| formula | symmetry | case | method | remark | result |
|---|---|---|---|---|---|
| Al₂Ti | - | (001) thin film, thickness of about 12 Å, with substitution of the outermost Al by Ga | GGA-PBEsol | - | DOS near E_F (about ±0.2 eV) 0.469 states/eV per atom |
| vanadium aluminum carbide MAX phase | - | (101̄0) face, 5.0 Å thick | r²SCAN | doubtful | DOS near E_F (about ±0.2 eV) 0.562 states/eV per atom |
| Ti2Nb5 | C2/m | - | LDA | - | DOS near E_F (about ±0.2 eV) 1.588 states/eV per atom |
| 1T-TaS2 | P-3m1 | sheet, 5 layers | LDA | - | DOS near E_F (about ±0.2 eV) 0.484 states/eV per atom |
| Y2Sc2Si3 | P-6m2 | (11-20) surface, 9.4 Å film | r²SCAN | - | DOS near E_F (about ±0.2 eV) 0.659 states/eV per atom |
| Ni₃Sn₄ | C2/m | (001) face, 15.3 Å thick | PW91 | - | DOS near E_F (about ±0.2 eV) 0.587 states/eV per atom |
| Al₂CuMn | P4/mmm | (110) face, 4.0 Å thick | GGA-PBEsol | - | DOS near E_F (about ±0.2 eV) 0.525 states/eV per atom; near-E_F spin polarization -42.04 %; maximum site-projected spin moment 3.192 μB |
| Pt3TeSSe4 | Cm | (010) surface, 7.6 Å film | r²SCAN | - | DOS near E_F (about ±0.2 eV) 0.476 states/eV per atom |
| BaSn₂Zn₂ | - | (100) thin film, thickness of about 7 Å, with substitution of the outermost Ba by Na | WC | - | DOS near E_F (about ±0.2 eV) 0.454 states/eV per atom |
| RuTi | - | (110) thin film, thickness of about 9 Å, with substitution of the outermost Ti by Nb | r²SCAN | - | DOS near E_F (about ±0.2 eV) 0.552 states/eV per atom |
| ordered NbAs₀.₅P₀.₅ | Imm2 | (010) face, 6.9 Å thick | GGA-PBE | - | DOS near E_F (about ±0.2 eV) 0.599 states/eV per atom |
| MoAs₂ (molybdenum diarsenide) | C2/m | (100) face, 15.8 Å thick | GGA-PBEsol | - | DOS near E_F (about ±0.2 eV) 0.524 states/eV per atom |
| Os₂Si₂Th | I4/mmm | - | rVV10 | - | DOS near E_F (about ±0.2 eV) 0.521 states/eV per atom |
| θ-CuGa₂ | - | (001) face, 5.8 Å thick | GGA-PBE | - | DOS near E_F (about ±0.2 eV) 0.494 states/eV per atom |
| AlCNbTi | P6̄m2 | (112̄0) face, 4.6 Å thick | GGA-PBE | - | DOS near E_F (about ±0.2 eV) 0.751 states/eV per atom |
| Hf₂N₃Ti | P3̄m1 | - | GGA-PBE | - | DOS near E_F (about ±0.2 eV) 0.339 states/eV per atom |
| CoFe | P2₁/m | (010) face, 11.8 Å thick | GGA-PBEsol | - | DOS near E_F (about ±0.2 eV) 0.961 states/eV per atom; near-E_F spin polarization -65.45 %; maximum site-projected spin moment 2.727 μB |
| Mn2SiGe | P21 | (100) surface, 13.7 Å film | GGA-PBEsol | - | DOS near E_F (about ±0.2 eV) 0.631 states/eV per atom; near-E_F spin polarization -31.32 %; maximum site-projected spin moment 2.701 μB |
| rocksalt titanium carbide | Fm3̄m | (110) face, 4.6 Å thick | GGA-PBE | - | DOS near E_F (about ±0.2 eV) 0.517 states/eV per atom |
| Ni2TlS2 | - | (101) film, about 7 Å thick, with Se for the outermost S | GGA-PBEsol | - | DOS near E_F (about ±0.2 eV) 0.978 states/eV per atom |
| Co | Fm-3m | (110) surface, 3.7 Å film | GGA-PBE | - | DOS near E_F (about ±0.2 eV) 1.541 states/eV per atom; near-E_F spin polarization -80.32 %; maximum site-projected spin moment 1.867 μB |
| TiGeSi | F222 | (110) surface, 8.4 Å film | LDA | - | DOS near E_F (about ±0.2 eV) 0.577 states/eV per atom |
| CuO (cupric oxide) | P4₂/mmc | - | GGA-PBE | - | DOS near E_F (about ±0.2 eV) 0.554 states/eV per atom; mean Fermi velocity ⟨v_F⟩ 2.984 10⁵ m/s |
| TiO (titanium monoxide) | - | (112̄0) thin film, thickness of about 8 Å, with substitution of the outermost Ti by Sn | rVV10 | - | DOS near E_F (about ±0.2 eV) 0.501 states/eV per atom |
| HfSi₄Ta | Pmma | (100) face, 5.4 Å thick | LDA | doubtful | DOS near E_F (about ±0.2 eV) 0.383 states/eV per atom |
| ordered RuGa₀.₅Al₀.₅ | P4/mmm | - | WC | - | DOS near E_F (about ±0.2 eV) 0.848 states/eV per atom; mean Fermi velocity ⟨v_F⟩ 4.569 10⁵ m/s |
| HfMoN₂ | P6̄m2 | - | GGA-PBE | - | DOS near E_F (about ±0.2 eV) 0.616 states/eV per atom; mean Fermi velocity ⟨v_F⟩ 2.817 10⁵ m/s |
| Hf2S2SeTe | Pm | sheet, 2 layers | LDA | doubtful | DOS near E_F (about ±0.2 eV) 0.124 states/eV per atom |
| CrN₂Ti | P4/mmm | (110) face, 6.2 Å thick | GGA-PBE | - | DOS near E_F (about ±0.2 eV) 0.325 states/eV per atom; near-E_F spin polarization 24.57 %; maximum site-projected spin moment 3.075 μB |
| AgTi₂Zn | P4/mmm | - | GGA-PBEsol | - | DOS near E_F (about ±0.2 eV) 1.214 states/eV per atom; mean Fermi velocity ⟨v_F⟩ 3.099 10⁵ m/s; near-E_F spin polarization -9.24 %; maximum site-projected spin moment 0.265 μB |
| Ag (silver) | - | (001) face, 10.4 Å thick | LDA | - | DOS near E_F (about ±0.2 eV) 0.265 states/eV per atom |
| PtPdGe2 | P21/m | (010) surface, 7.3 Å film | GGA-PBEsol | - | DOS near E_F (about ±0.2 eV) 0.391 states/eV per atom |